Rb4Ce3VS8 (R-3m) by r²SCAN+rVV10 -> E_form -1.88 eV/atom
Er₂CuB₄O₁₀ (No. 14) by DFT (r2SCAN) -> E_form -2.87 eV/atom
La₃PtGe₃ (No. 12) by DFT (r2SCAN) -> E_form -1.05 eV/atom
Sc₂MgPt₄Zn (No. 166) by DFT (r2SCAN) -> E_form -1.05 eV/atom
Ca₂AcSbO₆ (No. 7) by DFT (r2SCAN) -> E_form -2.91 eV/atom
SrCa₆Ag₂ (No. 12) by DFT (r2SCAN) -> E_form -0.14 eV/atom
YFeIn (No. 12) by DFT (r2SCAN) -> E_form -0.18 eV/atom
Tl₂AgCuSe₄ (No. 82) by r²SCAN+rVV10 -> E_form -0.25 eV/atom